DFT results

crystal & symmetry & case & method & remark & workfunction [eV] \\
\hline
SnZrSe₄ & - & point defect Y_{Zr} in a sheet, 1 of 4 replaced & HSE06 & doubtful & 6.73 \\
Pt₂CoFe & #8 & (010) face, d_slab = 6.7 Å & vdW-DF-cx & - & 4.51 \\
In₂PdZr & #123 & (110) face, d_slab = 9.1 Å & rev-vdW-DF2 & - & 4.33 \\
WMo & Amm2 & (010) surface, 8.9 Å film & HSE06 & - & 4.83 \\
Rh₃YP & #107 & (100) face, d_slab = 5.9 Å & r2SCAN & - & 4.20 \\
V4Fe5Al & P4/mmm & (101) surface, 11.1 Å film & r²SCAN+rVV10 & doubtful & 3.95 \\
AgCuAl3 & I4mm & (110) surface, 5.9 Å film & PBEsol & - & 4.50 \\
Ga₂InAu₄ & - & film with its surfaces parallel to the (10-11) planes, around 11 Å in thickness, indices relative to the ordered structure's axes, outermost Ga exchanged for Al & r2SCAN & - & 4.41 \\